ordered Ge0.625Si0.375 [Pmm2, No. 25], neutral Ge vacancy (next to 1 Ge and 3 Si), 32 atoms per supercell by DFT-r2SCAN -> mean outward relaxation of the nearest neighbours around the defect -0.177 Å, maximum host-atom displacement 0.311 Å
β-silicon nitride, neutral N vacancy (site 2 of 2), 28 atoms per supercell by DFT-r2SCAN -> mean outward relaxation of the nearest neighbours around the defect -0.078 Å, maximum host-atom displacement 0.081 Å
ordered LaGa0.5Al0.5O3 [C2/m, No. 12], neutral Al-on-Ga antisite, 40 atoms per supercell by DFT (LDA) -> mean outward relaxation of the nearest neighbours around the defect -0.047 Å, maximum host-atom displacement 0.058 Å
ordered Ta0.25Nb0.75C [Pm-3m, No. 221], neutral Nb vacancy, 32 atoms per supercell by DFT-PBE -> mean outward relaxation of the nearest neighbours around the defect 0.012 Å, maximum host-atom displacement 0.066 Å
Al6PAs2Sb3 [Pm, No. 6], neutral As-on-Al antisite (site 4 of 6), 48 atoms per supercell by DFT-PBEsol -> mean outward relaxation of the nearest neighbours around the defect 0.108 Å, maximum host-atom displacement 0.207 Å
ordered In0.5Ga0.5S0.5Se0.5 [P-6m2, No. 187], neutral In-on-Ga antisite, 32 atoms per supercell by r²SCAN+D3(BJ) -> mean outward relaxation of the nearest neighbours around the defect 0.133 Å, maximum host-atom displacement 0.174 Å
ordered Ga0.25Al0.75N [Cm, No. 8], neutral N vacancy (site 6 of 8), 32 atoms per supercell by DFT-PBE -> mean outward relaxation of the nearest neighbours around the defect -0.040 Å, maximum host-atom displacement 0.123 Å
tantalum pentoxide [Cmmm, No. 65], neutral O vacancy (site 1 of 3), 28 atoms per supercell by DFT-PBEsol -> mean outward relaxation of the nearest neighbours around the defect 0.056 Å, maximum host-atom displacement 0.221 Å
L12 NbZn3 [Pm-3m, No. 221], neutral Zn vacancy, 32 atoms per supercell by DFT-PBEsol -> mean outward relaxation of the nearest neighbours around the defect -0.025 Å, maximum host-atom displacement 0.043 Å
Hf2ZrTiO8 [Pm], neutral O vacancy (next to 2 Hf and 1 Zr), 24-atom cell by DFT-PBE -> mean outward relaxation of the nearest neighbours around the defect -0.004 Å, maximum host-atom displacement 0.092 Å
TaWMo [I4mm], neutral Ta vacancy, 27-atom cell by DFT-r2SCAN -> mean outward relaxation of the nearest neighbours around the defect -0.034 Å, maximum host-atom displacement 0.039 Å
indium aluminum arsenide In2AlAs3 [P3m1, No. 156], neutral As vacancy (next to 3 Al and 1 In), 24 atoms per supercell by DFT-r2SCAN -> mean outward relaxation of the nearest neighbours around the defect -0.122 Å, maximum host-atom displacement 0.859 Å
ordered Sn0.25Ge0.25Si0.5O2 [C2, No. 5], neutral O vacancy (site 2 of 4), 24 atoms per supercell by DFT-r2SCAN -> mean outward relaxation of the nearest neighbours around the defect -0.292 Å, maximum host-atom displacement 0.470 Å
HfTaCN [R3m], neutral Ta vacancy, 28-atom cell by DFT (LDA) -> mean outward relaxation of the nearest neighbours around the defect 0.078 Å, maximum host-atom displacement 0.125 Å
In2AlGaO6 [R3], neutral Al-on-In antisite (site 2 of 2), 40-atom cell by DFT-PBE -> mean outward relaxation of the nearest neighbours around the defect -0.172 Å, maximum host-atom displacement 0.233 Å
Sb4As3Br3 [P-1, No. 2], neutral Sb vacancy (site 2 of 2), 40 atoms per supercell by PBE+D3(BJ) -> mean outward relaxation of the nearest neighbours around the defect -0.034 Å, maximum host-atom displacement 0.962 Å
Hf3Si3N8 [R3], neutral N vacancy (next to 3 Si), 28-atom cell by DFT-PBE -> mean outward relaxation of the nearest neighbours around the defect 0.040 Å, maximum host-atom displacement 0.169 Å
InN [F-43m], neutral In vacancy, 32-atom cell by DFT-PBEsol -> mean outward relaxation of the nearest neighbours around the defect 0.235 Å, maximum host-atom displacement 0.235 Å
ordered In0.75Al0.25P0.75As0.25 [R3m, No. 160], neutral Al vacancy, 32 atoms per supercell by DFT-PBE -> mean outward relaxation of the nearest neighbours around the defect -0.101 Å, maximum host-atom displacement 0.338 Å
barium tantalum zirconium oxide Ba2TaZrO6 [P4/mmm, No. 123], neutral O vacancy (next to 2 Zr), 30 atoms per supercell by DFT-PBEsol -> mean outward relaxation of the nearest neighbours around the defect -0.021 Å, maximum host-atom displacement 0.127 Å
magnesium cadmium zinc oxide MgCdZn4O6 [Cm, No. 8], neutral Zn vacancy (site 3 of 4), 36 atoms per supercell by DFT-PBE -> mean outward relaxation of the nearest neighbours around the defect 0.255 Å, maximum host-atom displacement 0.399 Å
intermetallic PdNi [R-3m, No. 166], neutral Pd vacancy, 32 atoms per supercell by DFT-PBE -> mean outward relaxation of the nearest neighbours around the defect -0.055 Å, maximum host-atom displacement 0.069 Å
indium gallium oxide InGaO3 [Cm, No. 8], neutral Ga vacancy (4-fold site), 30 atoms per supercell by DFT-PBEsol -> mean outward relaxation of the nearest neighbours around the defect 0.387 Å, maximum host-atom displacement 0.720 Å
InGaNAs [P3m1, No. 156], neutral N vacancy, 36 atoms per supercell by DFT-PBEsol -> mean outward relaxation of the nearest neighbours around the defect -0.210 Å, maximum host-atom displacement 2.113 Å